With LDA, we obtain for the tetragonal intermetallic RhCu3 (100) surface (space group I4/mmm) (7.3-Å-thick slab) an electron work function of 5.12 eV. With BEEF-vdW, we obtain for the tetragonal FePdOTe (101) surface (space group P4/nmm) (3.5-Å-thick slab) (remark: doubtful: the cells may differ in a second way, such as a distortion that only some of them made, so their differences needn't come from the stated change) an electron work function of 5.00 eV. Calculations on the tetragonal intermetallic Hf4RhCu (101) surface (space group P4/mmm) (12.2-Å-thick slab) with WC yield an electron work function of 2.87 eV. Calculations on the (101) surface of Hf3Zn2 (space group P4/mmm) (9.5 Å film) with WC yield an electron work function of 3.49 eV. Calculations on a (010) film of Sr2CuGe2 (about 9 Å thick (on the ordered crystal's own axes)) with r2SCAN yield an electron work function of 2.85 eV. Calculations on the tetragonal intermetallic Sc5AuAl4 (110) surface (space group P4/mmm) (9.5-Å-thick slab) with HSE06 yield an electron work function of 3.60 eV. With r2SCAN+SOC, we obtain for the (110) surface of tetragonal vanadium tungsten silicide (VW2Si6) (space group I4/mmm) (6.7-Å-thick slab) an electron work function of 4.26 eV. Calculations on the C54 Al2Ru (010) surface (6.0-Å-thick slab) with HSE06 (remark: doubtful) yield an electron work function of 4.81 eV. With r2SCAN, we obtain for the monoclinic intermetallic MgCoZn12 (100) surface (space group C2/m) (10.4-Å-thick slab) an electron work function of 4.22 eV. With PBEsol, we obtain for the (100) surface of tetragonal ytterbium copper arsenide (YbCuAs2) (space group P4/nmm) (3.9-Å-thick slab) an electron work function of 4.39 eV. Calculations on the triclinic intermetallic Ti5Mo (110) surface (space group P-1) (5.3-Å-thick slab) with r2SCAN+SOC yield an electron work function of 3.78 eV. Calculations on the monoclinic intermetallic Ta9Nb2 (110) surface (space group C2/m) (8.9-Å-thick slab) with rev-vdW-DF2 yield an electron work function of 4.36 eV.